Calculated properties

Crystal, Symmetry, System, Theory, Remark, Result
ZB Ga₀.₇₅Sc₀.₂₅N containing 33.3% aluminum (cation basis), -, "unstressed, disorder represented by a single Ga₂₀Al₁₆Sc₁₂N₄₈ quasirandom cell", LDA, not checked against measurements, energy relative to the wurtzite-type (B4) structure 60.3 meV per formula unit
conversion of adsorbed CH₂CHCHO and adsorbed oxygen into adsorbed CH₂CHCO and adsorbed OH on Ru(0001), -, -, RPBE//rev-vdW-DF2, -, energy barrier measured from the isolated adsorbed reactants 1.51 eV
fluorinated (1̄11) facet of m-HfO₂ carrying 18.3 F per square nanometre, -, "reaction HfH* + F* + SiH4(g) → HfH2* + SiH3F(g) at a top Hf atom (originally bonded to already come out onto the surface, 6.3 Å from its site, and has 6 F), 1.31 nm² cell of a rebuilt version of the surface", r²SCAN+rVV10, "not checked against measurements; the surface has many rebuilt forms, and lower ones may exist; the surface is metastable, as it has a lower form", ΔE of ligand uptake 1.04 eV
near-interface N_O after H addition in a stack of amorphous Al₂O₃ on (001)-oriented bixbyite In₂O₃, -, "distance to interface 1: 0.1 Å, bixbyite In₂O₃ side", HSE06, one site in one model; the passivant doesn't stay bonded at the defect; includes a wider rearrangement of the stack; this method missed its lab check, +4/0 thermodynamic transition level with respect to the VBM of bixbyite In₂O₃ 1.16 eV
a-InGaZnO (In:Ga:Zn = 5:1:3), -, "In atom (bonded to 7 O; to 6 O without the defect; 2.54 Å from the defect) at interstitial H (charge -1; as H on metal; nearest metals In at 1.9 Å, In at 1.9 Å, In at 2.5 Å, In at 2.8 Å and Zn at 3.3 Å)", r2SCAN, "such values missed their lab check, which had only other elements; a learned potential made the glass; usually not the lowest form at this charge; the sign means little, as η is near 1", C_Q (e²qQ/h) of ¹¹⁵In 276 MHz; electric field gradient asymmetry parameter 0.96
amorphous InGaZnO4 of low density (4.75 g/cm³), -, "In atom (bonded to 5 O at 2.06 to 2.30 Å), defect-free, quenched sample 6", r²SCAN with semicore states, "such values missed their lab check, which had only other elements; a learned potential made the glass", C_Q (e²qQ/h) of ¹¹⁵In -165 MHz
rutile stannic oxide, "P4₂/mnm, tetragonal", Cl-on-O substitution, r2SCAN, -, QTAIM charge of the Cl atom with the defect in the +1 charge state -0.60 e
dissociation of adsorbed TaNBr₂ into adsorbed TaBr₂ and adsorbed N on the N-terminated (101̄1) surface of ε-TaN, -, -, harmonic transition-state theory on rev-vdW-DF2, this method missed its lab check on barriers; the saddle has no imaginary mode on a rigid slab, "log10(kf/s⁻¹) at 200 °C -4.1; log10(kf/s⁻¹) at 300 °C -1.1; log10(kf/s⁻¹) at 400 °C 1.1; lg(k_rev/s⁻¹) at 300 °C, site-normalised, unit coverages 9.1"
Nb2B3, Cmcm, -, rev-vdW-DF2, -, average volume per atom 10.1 A^3/atom
"chlorinated monoclinic HfO2(-111), with 9.2 Cl per nm²", -, "reaction Hf* + NH3(g) → Hf(NH3)* at a top Hf atom (originally bonded to 4 O and 3 Cl), 1.31 nm² cell", r²SCAN+rVV10, not checked against measurements; includes the strain of a crowded layer; may include a rearrangement of the surface, ΔE of ligand uptake -1.54 eV
clean W(110), -, "surface W atom (bonded to H and 10 W, and to 2 C of the adsorbate; 0.1 Å above the adsorbate-free surface's top heavy atom; one of 2 alike) beside reacted AlEt3 (split into C2H5Al (on W) and 2 × C2H5 (on W)), coverage = 0.88/nm2", PBEsol ΔSCF on r²SCAN+rVV10 geometries, "its lab check passed, but had no case like this; other products may be lower", Fermi-referenced W 4f7/2 XPS binding energy calibrated to a single measured peak 31.40 eV; XPS chemical shift of W 4f7/2 from the substrate component 0.01 eV
"the aqueous conversion of [Bi(C2O4)(H2O)6]⁺ (square antiprismatic, singlet, ligand bound by 2 carboxyl O) to [Bi(C2O4)(H2O)5]⁺ (pentagonal bipyramidal, singlet, ligand bound by 2 carboxyl O)", -, "balanced by liquid water; ligand, in any protonation state: oxalate", r²SCAN-D4/SMD//B3LYP-D4 with no outer waters, not checked against measurements, standard Gibbs energy difference (products − reactants) at 25 °C -2.1 kJ/mol
wurtzite-type CoO(0001) surface with a bridging OH coverage of 5.7 nm⁻² (model of the native oxide of Co), -, "reaction O-H* + Mo(NMe2)4 → O-Mo(NMe2)3* + HNMe2 (Mo(NMe2)4 = tetrakis(dimethylamido)molybdenum), in-plane cell area 1.40 nm²", optB88-vdW//r²SCAN+rVV10, r2SCAN+rVV10 missed its lab check on barriers; a spin crossing wasn't calculated; its electronic state is in doubt; this method nearly closes the oxide's gap, transition-state energy relative to the separated reactants -1.40 eV
"Y- and Mo-codoped o-ZrO₂ (Pca2₁), Y at 12.5% and Mo at 6.25% of the cation sublattice", -, "at zero stress, single quasirandom Zr₂₆Y₄Mo₂O₆₄ supercell without domain walls, tensor axes: 1 long axis, 3 along P (P = 0 in fluorite)", r²SCAN+rVV10, not checked against measurements, "effective piezoelectric coefficient d33,f of a clamped film along c -5.86 pm/V"
Ti-doped polar orthorhombic ZrO₂ (Pca2₁) with Ti on 6.25% of cation sites, -, "(001) film, -1% biaxial strain, Zr₃₀Ti₂O₆₄ SQS cell, single domain, axis 1 = long axis, axis 3 ∥ P (fluorite reference)", r²SCAN+rVV10, not checked against measurements, elastic tensor component C11 390 GPa; elastic tensor component C22 384 GPa; elastic tensor component C33 384 GPa; elastic tensor component C23 129 GPa; elastic tensor component C13 110 GPa; elastic tensor component C12 157 GPa
gas-phase reaction e + NH₂F → NHF + H⁺ + 2e, -, -, B2GP-PLYP-D3(BJ)//ωB97X-D3(BJ), not checked against measurements, thermodynamic threshold (T = 0 K) 17.30 eV